Simulation summary

freestanding (001)-oriented antipolar Pbca Hf₀.₅Zr₀.₅O₂ thin film with a thickness of 6 cation layers, indexed using lattice parameters 10.0, 5.2 and 5.1 Å, alternating planes of hafnium and zirconium, uptake of 2 H₂O per 53 Å² cell on each face / r²SCAN+rVV10 (remark: this method missed its lab check) / surface formation energy (mean of both faces, relative to the crystal and free H2O at 0 K) 0.63 J/m2 / reaction energy per H₂O taken up by the bare film (negative if exothermic) -2.458 eV
unsupported (112) nanosheet comprising 6 cationic layers of t-HfO₂ (P42/nmc), indexing cell: 3.6 × 3.6 × 5.2 Å, adsorbates: none, symmetry: constrained / HSE06 on r²SCAN+rVV10 geometries (remark: not checked against measurements; keeps its phase only while its symmetry is held) / surface formation energy (mean of both faces) 1.69 J/m2 / ΔE vs. bulk monoclinic (P21/c) 792.8 meV per cation / absolute electrostatic potential energy difference between the vacuum regions on either side of the slab 0.00 eV
unsupported (1̄01) nanosheet comprising 8 cationic layers of m-ZrO₂ (P21/c), peroxide-type oxygen adsorption on both sides, 1 O per side per 35 Å² cell / r²SCAN on r²SCAN+rVV10 geometries (remark: not checked against measurements) / surface formation energy (mean of both faces, relative to the crystal and free O2 at 0 K) 1.54 J/m2 / E_rel w.r.t. monoclinic P21/c bulk and O₂(g) at 0 K 425.1 meV per cation / oxygen adsorption energy E_ads per adatom in the peroxo configuration, with respect to the clean film and O₂ (exothermic if negative) 0.165 eV / absolute electrostatic potential energy difference between the vacuum regions on either side of the slab 1.14 eV